With HSE06, we obtain for O4SiZr (F-43m) (at the lattice parameters of TiSiO4) a calculated electronic band gap of 6.54 eV. Measurements on unstrained O4SiZr (phase not stated) find a band gap of 6.5 eV (approximate).
Calculations on CNNb2 (I4_1/amd) with HISS yield a calculated electronic band gap of 0.00 eV.
With HSE06, we obtain for C4TaWZr2 (Pmm2) a calculated electronic band gap of 0.00 eV.
Calculations on AuPdZn (I4mm) (under biaxial strain of +1.5% in the (001) plane) with HSE06 yield a calculated electronic band gap of 0.00 eV.
With HSE06, we obtain for AuNi2Sn2 (P3m1) a calculated electronic band gap of 0.00 eV.
Calculations on PdPtSr2 (R3m) with HSE12 yield a calculated electronic band gap of 0.00 eV.
Calculations on Ba3S4Sn (Pmm2) (at 4 gigapascals) with HSE12s+SOC yield a calculated electronic band gap of 1.23 eV.
With HISS, we obtain for Co3IrZr2 (R-3m) a calculated electronic band gap of 0.00 eV.
Calculations on MgNi2Zr (Fm-3m) (under +0.75% shear between [001] and [110]) with HSE06 yield a calculated electronic band gap of 0.00 eV.
Calculations on stannite Ag2S4SnZn (under biaxial strain of +0.5% in the (001) plane) with optB86b-vdW yield a calculated electronic band gap of 0.15 eV.
Calculations on AuNaO2 (Cmcm) with DD-r²SCANH yield a calculated electronic band gap of 3.57 eV.
With r²SCAN+rVV10, we obtain for F6MnZr (R-3) (at the lattice parameters of MnVF6) a calculated electronic band gap of 3.27 eV.